Calculated properties

Calculations on CuRh2Ge (Fm-3m) with DFT-r2SCAN yield a density of states within about 0.4 eV of the Fermi energy of 0.404 states/eV per atom.

With DFT-HSE06, we obtain for substitutional Mg (MgCr) (14-fold site) in A15 elemental chromium (1 out of 32) a density of states within about 0.4 eV of the Fermi energy of 0.475 states/eV per atom.